[r2SCANh] NiBe15Se16 (C2/m, No. 12): largest atomic magnetic moment = 1.38 μ_B, μ_0M = 0.00 T
[DFT-r2SCAN] pyrochlore V2Lu2O7: bulk modulus = 219 GPa